Q: What does rev-vdW-DF2 on r2SCAN+rVV10 geometries give for one Mg atom on suspended single-layer 1T-SnS₂ with a closest-spaced pair of V_S, one per face (remark: not checked against measurements; may not be converged)?
A: The barrier to cross the sheet from its most stable binding site is 2.51 eV.

Q: What does transition-state theory on HSE06-D3(BJ)//r2SCAN+rVV10 give for the reaction Ru(tmm)(CO)3 → Ru(tmm)(CO)2* + CO (Ru(tmm)(CO)3 = tricarbonyl(trimethylenemethane)ruthenium) at a full inhibitor layer of HCOOH (bound by HCOOH + NH2* → CHO2* + NH3; 4.3 per nm²), less one molecule per cell, on amorphous Si3N4 with 4.3 NH2 and 4.3 NH per nm² (1.16 nm² cell, gas at 10 Pa) (remark: not checked against measurements; an unconfirmed saddle; its edge-sharing tetrahedra may be unusually reactive; one patch of a glass that a learned potential made; the separated products may be too high; the slab has a lower form; with estimated vibrations)?
A: The log10(r_net / s⁻¹) per site at 150 °C, competing reactions neglected is -12.6, the log10(r_net / s⁻¹) per site at 250 °C, competing reactions neglected is -10.3 and the log10(r_net / s⁻¹) per site at 350 °C, competing reactions neglected is -8.6.

Task: estimate the r2SCAN+rVV10//rev-vdW-DF2 result for MoI₂ on Mo(321) (remark: the same calculation in rev-vdW-DF2 missed its lab check; some starts fell apart, so it may be short-lived).
Answer: energy of formation from Mo(s), HI(g) and H₂(g) -5.41 eV

Task: estimate the r2SCAN+rVV10 result for an N atom (in C9H17HfN2; bonded to 2 C and Hf, and to Si of the surface) of the adsorbed product of the step HfCp(NMe2)3 → Hf(C5H5)(NMe2)2* + NMe2* on unpassivated silicon (100) in the p(2×2) tilted-dimer structure (0.85 nm⁻² coverage) (remark: the product may have lower forms).
Answer: length of the N–C bond 1.48 Å, length of the N–Hf bond 2.30 Å, adsorbate–substrate bond distance d(N–Si) 1.87 Å and vertical distance above the highest heavy atom of the adsorbate-free surface 1.4 Å

Task: estimate the r²SCAN result for interstitial O in amorphous InGaZnO4 of low density (4.75 g/cm³) (charge -2, as an oxide ion, with O bonded to Ga at 1.83 Å, Zn at 2.02 Å, In at 2.12 Å) (remark: a learned potential made the glass).
Answer: highest harmonic vibrational frequency of the defect atoms (host fixed) 655 1/cm and Bader charge on that O atom -1.29 e

Task: estimate the ωB97X-D3(BJ) result for gaseous RhH(NH2)Cl(CO)2.
Answer: electric dipole moment 4.42 D

Q: What does r²SCAN give for oxygen-deficient tetragonal HfO₂ (P42/nmc), 1.56% of O sites vacant with no charge compensation (sharing the in-plane lattice of the polar phase's (001) film at -2% biaxial strain, in the orientation where its own energy is lowest, Hf₃₂O₆₃ computational cell) (remark: the same calculation in r2SCAN+rVV10 missed its lab check; functionals disagree widely)?
A: The average clamped static dielectric constant is 102.2, the static dielectric constant ε_33 along the film normal (fixed strain, 4-fold axis along the normal) is 16.6, the ε_min^S (static, smallest principal value) is 16.6, the intermediate principal value of the clamped static dielectric tensor is 112.2 and the largest principal static dielectric constant at fixed strain is 177.9.

Q: What does transition-state theory on rev-vdW-DF2//r2SCAN+rVV10 give for HCOOH adsorbed on OH-terminated amorphous Al₂O₃ (7.2 OH nm⁻²) (surface cell area 1.11 nm², p = 10 Pa) (remark: not checked against measurements; includes a surface proton's move; one patch of a glass that a learned potential made; the slab has a lower form)?
A: The log10(equilibrium coverage) of the molecularly adsorbed species at 250 °C, as a fraction of sites and with reactions neglected is -2.6.

Q: What does r2SCAN+rVV10 give for a free-standing (001) slab of polar orthorhombic (Pca21) Hf₀.₅Zr₀.₅O₂ with 12 cation layers (polar axis [001], Hf planes alternating with Zr planes, adsorbed F⁻ (positive face) and F on O sites (negative face), each at a coverage of 1 per 26 Å²) (remark: the same calculation in HSE06 missed its lab check; the k-mesh can miss a band edge)?
A: The ionisation energy from the bulk band edge (polarisation's positive face) is 6.92 eV and the depth of the bulk valence band maximum below the vacuum level of the negative polar face is 7.37 eV.

Q: What does HSE06 on r2SCAN geometries give for an O atom (bonded to 3 In and 1 Ga at 1.88 to 2.23 Å) in amorphous In-Ga-Zn-O (In:Ga:Zn = 10:1:1) (sample 4, generated by quenching, no defect introduced) (remark: such values missed their lab check; a learned potential made the glass)?
A: The ¹⁷O C_Q is -3.04 MHz.

Task: estimate the r2SCAN+rVV10 result for single Pb adatom on a free-standing pristine 1T-PtSe₂ monolayer (remark: not checked against measurements).
Answer: energy barrier for passing through the monolayer from the landing site 2.66 eV and barrier to cross the sheet from its most stable binding site 2.91 eV

Q: What does r2SCAN+rVV10//rev-vdW-DF2 give for SiN on Ru(0001) (remark: the same calculation in rev-vdW-DF2 missed its lab check)?
A: The formation energy relative to NH₃(g), SiH₄(g) and H₂(g) is -0.96 eV.

Q: What does r2SCAN+rVV10 give for a structurally rearranged, initially clean (001) face of monoclinic HfO₂ with 5.7 oxygen atoms per square nanometer each replaced by 2 Br (simulation cell with a 1.05 nm² cross-section parallel to the surface) (remark: a rebuilt layer, which a real surface needn't reach; from a provisional projection)?
A: The ⟨ICOHP⟩ of Br–Hf bonds, added Br bound to 2 Hf is -3.05 eV and the mean ICOBI per Br–Hf bond, added Br with 2 Hf neighbors is 0.51.

Q: What does rev-vdW-DF2 with HSE06 band edges give for a tungsten interstitial defect in 1T-hafnium disulphide (atoms exchanged with reservoirs of the pure elements) (remark: a lower state may be missing; not checked against measurements)?
A: The E_form (E_F at midgap) is 0.86 eV and the thermodynamically stable charge state at E_F = E_VBM + E_g/2 is 2 e.

Task: estimate the r2SCAN ΔSCF result for Cd on Zr's site in monoclinic ZrO2 (P21/c) (charge -2, atom: Zr with 7 O at 1.96 to 2.31 Å, 3.9 Å from the defect) (remark: such values missed their lab check, which had only other elements).
Answer: Zr 3d BE shift vs. pristine crystal -0.54 eV, Zr 3d initial-state CLS vs. defect-free bulk -0.55 eV and final-state term of the Zr 3d CLS (referenced to the defect-free bulk) 0.01 eV

Task: estimate the ωB97M-V/SMD//B3LYP-D4 with no outer waters result for aqueous-phase [Cu(CH₂N₅)(H₂O)] (linear, singlet, ligand bound by 1 ring N; ligand, in any protonation state: 5-aminotetrazolate).
Answer: partial charge on Cu from IAO population analysis 0.71 e, intrinsic atomic orbital charge on the 5-aminotetrazolate ligand -0.81 e, net charge on the water ligand from IAO population analysis 0.11 e and IAO charge on the most positive H 0.448 e

Task: estimate the rev-vdW-DF2 result for SiCl₃I on the silicon-terminated (021) surface of C49-phase TiSi₂ (lattice parameters a < c < b) (remark: this method missed its lab check).
Answer: surface binding energy of the adsorbate, E_b (negative if bound) -0.43 eV and formation energy with HCl(g), SiH₄(g), HI(g) and H₂(g) as reference species -3.43 eV

Task: estimate the r²SCAN result for ZrO₂:Te (Pca2₁, Te on 3.12% of cation sites) (fully relaxed, one Zr₃₁TeO₆₄ special quasirandom structure (SQS), single-domain, x_1 along the long axis and x_3 along P, with P referenced to fluorite) (remark: not checked against measurements).
Answer: piezoelectric charge constant d33 -1.4 pm/V, piezoelectric charge constant d31 -4.0 pm/V, piezoelectric charge constant d32 -2.6 pm/V, piezoelectric charge constant d15 -3.6 pm/V, piezoelectric charge constant d24 8.5 pm/V and effective d33,f of a film clamped by its substrate, along c -3.41 pm/V

Q: What does r2SCAN+rVV10 give for the reaction Si-C + H2O → Si-OH + H-C of one molecule with one Si-C bond in a-SiCN:H (39 at.% H, Si₃₆N₂₂C₂₈H₅₄) (site selected as typical, Si–C distance 1.9 Å, first shell of 1 N and 3 C for the attacked Si, 1 H and 3 Si for the leaving C, Si–C–neighbor angles 104°, 110°, 121°) (remark: this method missed its lab check on reaction energies; the glass is a bond-switching model)?
A: The net reaction energy E_rxn (reference: molecule in vacuum and empty glass matrix, negative values favorable) is 1.04 eV.

Q: What does r2SCAN (VASP) give for B_Ga at the ISF on the (111) plane in cubic gallium(III) phosphide (F4̄3m) (charge state 0)?
A: The defect relaxation volume away from the fault, in the bulk-like region is -20.6 Å³.

Q: What does transition-state theory on optB88-vdW//r2SCAN+rVV10 give for the reaction WCl5 → WCl4* + Cl* at a full inhibitor layer of bis(dimethylamino)dimethylsilane (bound by SiMe2(NMe2)2 → SiC4H12N* + C2H6N*; 1.1 per nm²), less one molecule per cell, on bare TiN(100) slab (surface cell area 1.78 nm², p = 10 Pa) (remark: not checked against measurements; its electronic state is in doubt; with estimated vibrations)?
A: The activation energy for reaction out of the adsorbed state from the Arrhenius equation at 400 °C is 0.91 eV, the common logarithm of the forward reaction rate coefficient (per second, from the adsorbed state) at 400 °C is 6.4, the log10 of the rate constant of the reverse reaction in s⁻¹ at 400 °C is 5.6 and the log10 of forward reaction events per site per second at 400 °C, disregarding the reverse reaction is 4.0.

Task: estimate the scalar-relativistic CCSD(T) result for the lithium–antimony neutral-atom pair in isolation (lowest-energy electronic solution found, head-on encounter, energy as E_CM) (remark: not checked against measurements).
Answer: distance of closest approach r_0 at E = 1 eV 1.857 Å, distance of closest approach r_0 at E = 3 eV 1.676 Å, distance of closest approach r_0 at E = 10 eV 1.336 Å, distance of closest approach r_0 at E = 30 eV 1.035 Å, distance of closest approach r_0 at E = 100 eV 0.762 Å and distance of closest approach r_0 at E = 300 eV 0.534 Å

Q: What does r²SCAN give for an N vacancy in a stack of orthorhombic Hf0.5Zr0.5O2 between TiN(111) electrodes (1.2 Å deep in the electrode from interface 1, site with 6 Ti nearest neighbours, areal density 6.3×10¹³ cm⁻²) (remark: one site in one model; not checked against measurements)?
A: The defect formation energy at the electrode Fermi level, referenced to N₂ molecules is 3.36 eV.

Task: estimate the rev-vdW-DF2 on r2SCAN+rVV10 geometries result for one nickel atom on a free-standing, defect-free hexagonal BN monolayer (remark: the same calculation in r2SCAN+rVV10 missed its lab check).
Answer: depth of the deepest binding site below the free-atom energy (positive if bound) 1.11 eV and energy at the top of the pass-through barrier, relative to the atom far from the sheet 4.05 eV